{"compound": "Sr₃Pd₄Sb₄", "space_group": "Pmmm", "system": "point defect Pd(Sb)⁰ (10-fold site), 33-atom supercell", "method": "GGA-PBEsol", "density of states within about 0.4 eV of the Fermi level [states/eV per atom]": 0.376}
{"compound": "Sn₂GeSi₉", "space_group": "P3m1", "system": "point defect Va(Sn)⁰ (next to 3 Ge and 1 Si), 48-atom supercell", "method": "LAK", "density of states within about 0.4 eV of the Fermi level [states/eV per atom]": 0.155}
{"compound": "ZrTi₂Te₆", "space_group": "P-31m", "system": "point defect In(Ti), 1-in-6 replacement", "method": "r²SCAN+rVV10", "density of states within about 0.4 eV of the Fermi level [states/eV per atom]": 0.389}
{"compound": "Sn₄GeSi₃", "space_group": "R3m", "system": "point defect Va(Si)⁰ (next to 3 Ge and 1 Si), 32-atom supercell", "method": "HSE", "remark": "doubtful: the average over energy may be far from the value at the Fermi level itself, and can even change the other way", "density of states within about 0.4 eV of the Fermi level [states/eV per atom]": 0.174}
{"compound": "Ti₂Ge", "space_group": "P31m", "method": "HSE", "density of states within about 0.4 eV of the Fermi level [states/eV per atom]": 0.453}
{"compound": "Ti₈PdSi₂Sb₄", "space_group": "C2", "system": "point defect Pd(Si)⁰, 30-atom supercell", "method": "r²SCAN", "density of states within about 0.4 eV of the Fermi level [states/eV per atom]": 0.845}
{"compound": "HfZr₃SeTe₇", "space_group": "Pm", "method": "r²SCAN", "density of states within about 0.4 eV of the Fermi level [states/eV per atom]": 0.202}
{"compound": "Ca₃YHf₂As₆", "space_group": "C2/m", "method": "r²SCAN+D3(BJ)+SOC", "density of states within about 0.4 eV of the Fermi level [states/eV per atom]": 0.270}
{"compound": "Y₃Pd₁₂Ag", "space_group": "P4/mmm", "method": "r²SCAN+rVV10", "density of states within about 0.4 eV of the Fermi level [states/eV per atom]": 0.616}
{"compound": "Mg₆IrBi₂", "space_group": "P31m", "system": "point defect Ag(Ir), 1-in-6 replacement", "method": "HSE", "density of states within about 0.4 eV of the Fermi level [states/eV per atom]": 0.195}
{"compound": "PtAg₅", "space_group": "P4/mmm", "method": "r²SCAN+D3(BJ)-ATM", "density of states within about 0.4 eV of the Fermi level [states/eV per atom]": 0.345}
{"compound": "SrPd₂Sb", "space_group": "Pmmn", "method": "r²SCAN", "density of states within about 0.4 eV of the Fermi level [states/eV per atom]": 0.413}
{"compound": "Ti₃Pd₅", "space_group": "P4/mmm", "system": "point defect Nb(Pd) (next to 9 Pd and 5 Ti), 1-in-20 replacement", "method": "HISS", "density of states within about 0.4 eV of the Fermi level [states/eV per atom]": 0.463}
{"compound": "ε-tricobalt nitride", "system": "point defect Sb(Co), 1-in-18 replacement", "method": "HSE", "density of states within about 0.4 eV of the Fermi level [states/eV per atom]": 0.138, "spin polarisation near the Fermi level [%]": 16.17, "net spin moment of the cell [μB]": 36, "largest spin moment on one atom [μB]": 2.297}
{"compound": "YPd₆Ga₄", "space_group": "P-6m2", "method": "vdW-DF3-opt1", "density of states within about 0.4 eV of the Fermi level [states/eV per atom]": 0.410}
{"compound": "Si11C3", "space_group": "Cm", "method": "GFN1-xTB (tight binding)", "density of states within about 0.4 eV of the Fermi level [states/eV per atom]": 0.105}
{"compound": "Co₁₁Pd₃", "space_group": "P3m1", "system": "point defect Zn(Co) (site 9 of 11), 9.09% Zn substitution", "method": "LDA", "density of states within about 0.4 eV of the Fermi level [states/eV per atom]": 0.962, "spin polarisation near the Fermi level [%]": -46.70, "net spin moment of the cell [μB]": 16.78, "largest spin moment on one atom [μB]": 1.734}
{"compound": "Ba₂SrCa", "space_group": "Cm", "system": "point defect Zr(Ca), 1-in-9 replacement", "method": "HSE", "remark": "doubtful: a missing or small moment may come from starting with too little spin, or none", "density of states within about 0.4 eV of the Fermi level [states/eV per atom]": 1.249}
{"compound": "TiAu₄", "space_group": "C2/m", "system": "point defect Co(Ti), 1-in-6 replacement", "method": "HSE03", "density of states within about 0.4 eV of the Fermi level [states/eV per atom]": 0.281, "spin polarisation near the Fermi level [%]": 1.25, "net spin moment of the cell [μB]": 3.748, "largest spin moment on one atom [μB]": 2.592}
{"compound": "MgAg₂Zn", "space_group": "P4/mmm", "method": "r²SCAN", "density of states within about 0.4 eV of the Fermi level [states/eV per atom]": 0.243}
{"compound": "Ba₄Zn₃Al", "space_group": "Pmm2", "method": "GAM", "density of states within about 0.4 eV of the Fermi level [states/eV per atom]": 0.941}
{"compound": "TiAl5", "space_group": "C2/m", "system": "In substituting for Al (site 1 of 3), 1 in 30", "method": "r²SCAN", "density of states within about 0.4 eV of the Fermi level [states/eV per atom]": 0.590}
{"compound": "TaTi₅C₄Si₂", "space_group": "P-3m1", "system": "point defect Va(Si)⁰, 48-atom supercell", "method": "r²SCAN+SOC", "density of states within about 0.4 eV of the Fermi level [states/eV per atom]": 0.362}
{"compound": "Hf6PdGa2", "space_group": "P-62m", "method": "TASK", "density of states within about 0.4 eV of the Fermi level [states/eV per atom]": 0.686}
{"compound": "Ta₃NbV₂C₆", "space_group": "P4mm", "system": "point defect Zr(V) (site 1 of 2), 1-in-8 replacement", "method": "r²SCAN", "density of states within about 0.4 eV of the Fermi level [states/eV per atom]": 0.384}
{"compound": "SrAu₂ZnSn", "space_group": "I-4m2", "method": "r²SCAN-L", "density of states within about 0.4 eV of the Fermi level [states/eV per atom]": 0.438}
{"compound": "IrPtSn₄", "space_group": "P4/mmm", "system": "point defect Ni(Ir), 1-in-4 replacement", "method": "r²SCAN", "density of states within about 0.4 eV of the Fermi level [states/eV per atom]": 0.292}
{"compound": "LaPdGaAl", "space_group": "R3m", "system": "point defect Cd(Ga), 1-in-8 replacement", "method": "HSE", "density of states within about 0.4 eV of the Fermi level [states/eV per atom]": 0.538}
{"compound": "CuTeSe", "space_group": "P2₁3", "system": "point defect P(Se), 25% P substitution", "method": "r²SCAN", "density of states within about 0.4 eV of the Fermi level [states/eV per atom]": 0.615}
{"compound": "VIr₇", "space_group": "Fm-3m", "system": "point defect Va(Ir)⁰ (next to 10 Ir and 2 V), 32-atom supercell", "method": "HSE", "density of states within about 0.4 eV of the Fermi level [states/eV per atom]": 0.645}
{"compound": "Ti3Nb2Cr2", "space_group": "C2/m", "method": "r²SCAN", "density of states within about 0.4 eV of the Fermi level [states/eV per atom]": 1.244}
{"compound": "Hf₂GaN", "space_group": "P6₃/mmc", "system": "point defect Gaᵢ⁰, 32-atom supercell", "method": "r²SCAN-L", "density of states within about 0.4 eV of the Fermi level [states/eV per atom]": 0.325}